When La2GeS [R-3m] is calculated with r2SCAN, the ΔEf is -1.7 eV atom⁻¹.